Mg₃O₈V₂ (0001) [R3̄m], 4.6 Å thick film
functional: MS2
remark: doubtful: it includes the strain energy of another functional's geometry
surface energy: 2.13 J/m²

AlGa₂NP₂ (100) [I4̄m2], 7.3 Å thick film
functional: r²SCAN
surface energy: 0.88 J/m²

alpha-CdCs₂I₄, neutral iodine vacancy (V_{I}) (5-fold site), 28-atom supercell, referenced to the pure elements
functional: PBEsol
formation energy: 2.76 eV

Ge₈Si₅Sn₃ [R3m], arsenic-for-germanium substitution (As_{Ge}) (site 5 of 8), 1/24 substitution
functional: LDA
remark: doubtful: it includes the strain energy of another functional's geometry
substitution energy: 0.55 eV